Computed values

MACE-MPA-0 (machine-learned potential) run on ordered Mg0.5Zn0.5Se in Cm, No. 8 (remark: without LO-TO splitting) finished: highest Γ-point phonon frequency = 264 cm⁻¹
HSE03 run on GaN3Sc2 in P3m1, No. 156, P3m1 ordering, 17% unlike pairs finished: calculated energy gap = 3.3 eV
SevenNet-l3i5 (machine-learned potential) run on GeSiS4 in I-4, -1% biaxial strain in the (001) plane finished: strain energy = 0.284 meV/atom, half-trace of the in-plane stress tensor (compression negative) = -0.190 GPa
PET-OMat-S (machine-learned potential) run on sodium tetrafluoroscandate (NaScF4) in P-6, No. 174, (11-20) plane strained biaxially by +2%, remaining dimensions unchanged finished: strain energy = 5.294 meV/atom, half-trace of the in-plane stress tensor (compression negative) = 3.632 GPa
r²SCAN run on TaMo3CN in Cm, +1.5% biaxial strain in the (001) plane finished: electronic DOS in a window of about ±0.2 eV centered on the Fermi energy = 0.552 states/eV per atom, strain energy = 7.212 meV/atom, half-trace of the in-plane stress tensor (compression negative) = 5.840 GPa
SCAN run on ordered InGa0.5Al0.5O3 in Cm, No. 8, +1.6% [010] uniaxial strain finished: calculated energy gap = 2.1 eV
PET-OMat-S (machine-learned potential) run on K2Se5Sn2 in C2/c, No. 15, biaxially strained by +2% in the (010) plane finished: strain energy = 2.847 meV/atom, half-trace of the in-plane stress tensor (compression negative) = 0.704 GPa
DFT-LDA run on Al3PAs2 in Imm2 (remark: doubtful) finished: effective mass of electrons = 0.34 m_e